{"compound": "BaPt2P3", "space_group": "P21/c", "method": "DFT-r2SCAN", "conduction-band effective mass along b [m0]": 0.50, "electron mass in a direction 8° away from the perpendicular to the b–c plane [m0]": 0.66, "effective mass of electrons at an angle of 8° to the crystallographic c axis [m0]": 1.2}
{"compound": "SrCa4Ag2", "space_group": "P21/m", "method": "DFT-r2SCAN", "average volume per atom [Å^3/atom]": 34.5}
{"compound": "Na₂TlAg₃Cl₆", "space_group": "C2/m", "method": "DFT-HSE06", "calculated direct gap Eg^dir [eV]": 3.95, "calculated Eg^SOC [eV]": 3.38, "calculated lowest direct bandgap including spin-orbit interaction [eV]": 3.82}
{"compound": "CaBe13", "space_group": "Fm-3c", "method": "DFT-r2SCAN", "CIE L*": 80, "redness (a*)": -4, "b* (CIELAB color)": 7, "C*": 8}
{"compound": "HgCr2(P2O7)2", "space_group": "P-1", "method": "r²SCAN+U shifted to the HSE06 gap", "long-wavelength refractive index": 1.77, "ε_inf": 3.12, "refractive index at 589 nm": 1.79, "birefringence in the long-wavelength limit": 0.053, "birefringence Δn at 589 nm": 0.057, "Abbe number (νd)": 38}
{"compound": "Sr2ZrF8", "space_group": "C2/m", "method": "r²SCAN shifted to the HSE06 gap", "index of refraction at 589 nm for light polarized perpendicular to the ab-plane": 1.55, "refractive index along the b axis at 589 nm": 1.55, "refractive index along the a axis at 589 nm": 1.56}
{"compound": "Mg₅Pd₄Cu", "space_group": "P4/mmm", "method": "DFT-r2SCAN", "average volume per atom [Å^3/atom]": 15.6}
{"compound": "CsTlCdBr₄", "space_group": "P2₁/m", "method": "r²SCAN+rVV10", "electron effective mass for density of states calculations [m0]": 2.9, "effective conduction band density of states (300 K) [cm⁻³]": 1.2e+20, "energy separation to the next conduction band [eV]": 0.03, "hole effective mass [m0]": 1.5, "mh* (DOS) [m0]": 1.6, "effective density of states at the valence band edge at 300 K [cm⁻³]": 4.9e+19}